DD-RSH-CAM gives NaH4O2I (No. 2) a calculated widest gap near the Fermi level of 6.784 eV and a calculated gap between filled and empty levels of 6.784 eV.

HSE06+D3(BJ) gives a neutral Cl-on-Br antisite defect in WCl3Br (No. 71) (periodic cell with 30 atoms) (remark: doubtful) a calculated widest gap near the Fermi level of 1.106 eV.